Computed values

Calculations on the reactant complex of the gas-phase abstraction Cu(iPr-amd) + NH2 → Cu(CH3CH(CH3)NC(CH2)NCH(CH3)CH3) + NH3 (doublet; iPr-amd: N,N'-diisopropylacetamidinate) with r2SCAN-D4//ωB97X-D3(BJ) (remark: not checked against measurements) yield a H_rel (298 K, separated reactants as zero) of -271.2 kJ/mol.